gas-phase reaction YCp3 + NH3 → YCp2(NH2) + CpH; PBE0-D3(BJ) (remark: not checked against measurements; the saddle lies below the separated products; the barrier from the reactants' complex may be much higher); Δ‡H (one step, 298 K, from separated reactants) 54.9 kJ mol⁻¹; activation entropy at 298 K and 1 bar for a single step, relative to separated reactants -134 J/(mol K)
gas-phase reaction CrO2Cl2 + H2O → CrO2Cl(OH) + HCl; ωB97M-V//PBE0-D3(BJ) (remark: not checked against measurements; the barrier from the reactants' complex may be much higher); Δ‡H (one step, 298 K, from separated reactants) 80.0 kJ mol⁻¹; one-step free-energy barrier at T = 298 K and p = 1 bar, measured from the isolated reactants 122 kJ mol⁻¹; one-step free-energy barrier at T = 500 K and p = 1 bar, measured from the isolated reactants 152 kJ mol⁻¹; one-step free-energy barrier at T = 700 K and p = 1 bar, measured from the isolated reactants 181 kJ mol⁻¹
gas-phase conversion of RhCl₃ to Rh(HCOO)Cl₂ via protonolysis by HCOOH with release of HCl; r2SCAN-D4//ωB97X-D3(BJ) (remark: the same calculation in ωB97M-V missed its lab check on activation energies; a ground state's spin is unsure); 298 K activation enthalpy for the singlet channel measured from the separated-reactant asymptote -31.7 kJ mol⁻¹
gas-phase reaction Zn(iPr)Cl → ZnHCl + propene; ωB97M-V//PBE0-D3(BJ) (remark: not checked against measurements); ΔH^‡(298 K), single step 216.7 kJ mol⁻¹; one-step free-energy barrier, ΔG‡, at T = 298 K and p = 1 bar 216 kJ mol⁻¹; one-step free-energy barrier, ΔG‡, at T = 500 K and p = 1 bar 215 kJ mol⁻¹; one-step free-energy barrier, ΔG‡, at T = 700 K and p = 1 bar 214 kJ mol⁻¹
the gas-phase oxidative addition Rh(acac)(cod) + H2 → RhH2(acac)(cod), acac: acetylacetonate, cod: 1,5-cyclooctadiene; PBE0-D3(BJ)//ωB97X-D3(BJ) (remark: the same calculation in ωB97M-V missed its lab check on activation energies); 298 K activation enthalpy for the singlet channel measured from the separated-reactant asymptote 79.2 kJ mol⁻¹
gas-phase reaction SiH2I2 + HF → SiHFI2 + H2; r2SCAN-D4//PBE0-D3(BJ) (remark: not checked against measurements; the barrier from the reactants' complex may be much higher); Δ‡H (one step, 298 K, from separated reactants) 110.4 kJ mol⁻¹
gas-phase reaction Ge2H6 + NH3 → GeH2(GeH3)(NH2) + H2; PBE0-D3(BJ) (remark: not checked against measurements; the barrier from the reactants' complex may be much higher); Δ‡H (one step, 298 K, from separated reactants) 185.7 kJ mol⁻¹; activation entropy at 298 K and 1 bar for a single step, relative to separated reactants -134 J/(mol K)
gas-phase reaction Lu(OEt)3 → Lu(OH)(OEt)2 + C2H4; ωB97M-V//PBE0-D3(BJ) (remark: not checked against measurements); ΔH^‡(298 K), single step 274.8 kJ mol⁻¹; one-step free-energy barrier, ΔG‡, at T = 298 K and p = 1 bar 275 kJ mol⁻¹; one-step free-energy barrier, ΔG‡, at T = 500 K and p = 1 bar 274 kJ mol⁻¹; one-step free-energy barrier, ΔG‡, at T = 700 K and p = 1 bar 274 kJ mol⁻¹
the gas-phase reaction SiH(NMe2)3 + H2O → SiH(NMe2)2(OH) + HNMe2; ωB97M(2)//PBE0-D3(BJ) (remark: not checked against measurements; the barrier from the reactants' complex may be much higher); Δ‡H (one step, 298 K, from separated reactants) 68.5 kJ mol⁻¹
gas-phase conversion of Nb(CH$_{3}$)$_{3}$Cl$_{2}$ to Nb(SiH$_{3}$)(CH$_{3}$)$_{2}$Cl$_{2}$ via silylation by SiH$_{4}$ with release of CH$_{4}$; CCSD(T)//ωB97X-D3(BJ) (remark: not checked against measurements; its basis overbinds saddles with such heavy atoms, so the barrier is probably too low); 298 K activation enthalpy for the singlet channel measured from the separated-reactant asymptote 98.5 kJ mol⁻¹
gas-phase reaction In(NiPr2)3 → In(NHiPr)(NiPr2)2 + propene; PBE0-D3(BJ) (remark: not checked against measurements); ΔH^‡(298 K), single step 235.8 kJ mol⁻¹; entropy change from reactants to transition state at 298 K and 1 bar, one step -3 J/(mol K)
gas-phase reaction TiCp(OMe)3 + H2O → TiCp(OH)(OMe)2 + MeOH; PBE0-D3(BJ) (remark: not checked against measurements; the barrier from the reactants' complex may be much higher); Δ‡H (one step, 298 K, from separated reactants) 26.1 kJ mol⁻¹; activation entropy at 298 K and 1 bar for a single step, relative to separated reactants -177 J/(mol K)
gas-phase reaction SiCl(CH3)3 + cyclo[OSiH2OSiH2] → Si(CH3)3(OSiH2OSiH2Cl), second reactant: a molecular model of a siloxane ring of two Si; surface modeled: silica; PBE0-D3(BJ)//ωB97X-D3(BJ) (remark: not checked against measurements); 298 K activation enthalpy for the singlet channel measured from the separated-reactant asymptote 64.0 kJ mol⁻¹
gas-phase reaction Sn(OEt)4 + H2O → Sn(OH)(OEt)3 + EtOH; r2SCAN-D4//PBE0-D3(BJ) (remark: not checked against measurements; the saddle lies below the separated products; the reactants first form a complex; the barrier from the reactants' complex may be much higher); Δ‡H (one step, 298 K, from separated reactants) -26.8 kJ mol⁻¹
gas-phase abstraction Rh(acac)3 + H → Rh(CH3C(O)CHC(CH2)O)(acac)2 + H2, acac: acetylacetonate; ωB97M-V//ωB97X-D3(BJ) (remark: this method missed its lab check on activation energies); enthalpy of activation at 298 K (doublet pathway, from separated reactants) 29.3 kJ mol⁻¹
gas-phase reaction TaCl4(NiPr2) → TaHCl4 + iPrN=CMe2; ωB97M(2)//PBE0-D3(BJ) (remark: not checked against measurements; the saddle lies below the separated products); ΔH^‡(298 K), single step 183.8 kJ mol⁻¹